Computed values

amorphous Si3N4 with 4.3 NH2 and 4.3 NH per nm², reaction N-H* + Hf(NMe2)4 → N-Hf(NMe2)3* + HNMe2 (first ligand exchange), 1.16 nm² cell by r2SCAN+rVV10 (remark: not checked against measurements; one patch of a glass that a learned potential made) => E(separated products, best site found) − E(separated reactants) -1.24 eV